DFT results

According to PBEsol0, orthorhombic InSbTe₃ (space group Cmc2₁, orthorhombic) has a computed bandgap energy of 0.9 eV. According to PBEsol+SOC, cubic CuCo₇ (space group Fm3̄m, cubic) (at the lattice parameters of Pd₇Cu) has a computed bandgap energy of 0.0 eV. At the r2SCAN level, Ti2MoNi (space group P4/mmm) shows a computed bandgap energy of 0.0 eV. According to MN15, triclinic ScPS₄ (space group P1̄, triclinic) ((001)-plane biaxial strain: -2.25%, cell clamped out of plane) has a computed bandgap energy of 4.5 eV.